PdPtAu14 (space group Amm2); r2SCAN meta-GGA; mean Bader basin volume (Pd) 15.4 Å³; mean Bader basin volume (Pt) 17.6 Å³; mean Bader basin volume (Au) 17.3 Å³
Ag1 Mg6 Sc1 (space group P4/mmm, #123); r2SCAN meta-GGA; calculated band gap 0.00 eV
Al4 Ca2 In1 Zn3 (space group P-4m2, #115); r2SCAN meta-GGA; formation energy -0.30 eV/atom
Cu2 Np1 O4 (space group C2/m, #12); HSE06 hybrid DFT; calculated gap of one spin 4.06 eV
La2 Te4 Y1 (space group I-42d, #122); r²SCAN+rVV10; absorption of a small sphere in water (400 to 700 nm) 5.8 μm²/μm³; absorption of a small sphere in water (700 to 1350 nm) 5.7 μm²/μm³
Al3 Co1 (space group Pnma, #62); r2SCAN meta-GGA; wavelength (dip in reflectance) 600 nm; reflectance (dip in reflectance) 46 %
Bi2 Pd6 Pt1 (space group C2/m, #12); r2SCAN meta-GGA; mean interband ε2 from 800 to 2500 nm 47
K1 La1 Se2 (space group R-3m, #166); r²SCAN+SOC; valence split off energy 0.37 eV; valence spin splitting 0.00 meV; valence spin splitting coefficient α 0.00 eV Å; conduction spin splitting 0.00 meV; conduction spin splitting coefficient α 0.00 eV Å
Ga4 La3 Rh4 (space group I-43m, #217); r2SCAN meta-GGA; states at the Fermi level 0.65 per eV per atom
Ag1 Be2 Cs1 F6 (space group C2/c, #15); r2SCAN meta-GGA; electron density of states mass 0.80 m_e; effective density of conduction states at 300 K 1.8e+19 per cm³; distance to the next conduction band 1.59 eV; hole mass 30 m_e; hole density of states mass 17 m_e; effective density of valence states at 300 K 1.7e+21 per cm³
NaBiHgCl6 (space group P-31c); r²SCAN+rVV10; mean Bader basin volume (Na) 9.5 Å³; mean Bader basin volume (Bi) 20.2 Å³; mean Bader basin volume (Hg) 19.6 Å³; mean Bader basin volume (Cl) 32.3 Å³
Ca1 Ga1 Ni1 Sr1 (space group R3m, #160); r²SCAN+rVV10; unscreened plasma energy of free electrons 4.23 eV; least unscreened plasma energy over polarisations 3.42 eV; lowest plasmon 4.77 eV; width of clear window above plasmon 0.00 eV; plasmonic quality −ε1/ε2 at 633 nm 0.94; sunlight absorbed by an opaque piece 35 %